DFT results

compound	space group	system	theory	remark	result
wurtzite AlN	P63mc	C on N's site next to Ga on Al's site, charge +1, spin 1, about C1 symmetry, nucleus: Al with 3 N at 1.85 Å and 1 C at 2.15 Å, 2.15 Å from the atom with the most spin	DD-PBE0 on HSE06 geometries	-	quadrupole coupling eQVzz/h of ²⁷Al 18.3 MHz; net spin on the atom (in its Voronoi cell) 0.072 electrons
theta-aluminum oxide	C2/m, no. 12	Ga_{Al}-V_{O} associate, charge -1, spin 1/2, on the Al site with 4 O at a mean 1.77 Å and the O site with 3 Al at a mean 1.79 Å, about C1 symmetry, nucleus: Al with 5 O at 1.89 to 2.05 Å, with the most spin	PBEsol on HSE06 geometries	the sign means little, as η is near 1	quadrupole coupling eQVzz/h of ²⁷Al -3.15 MHz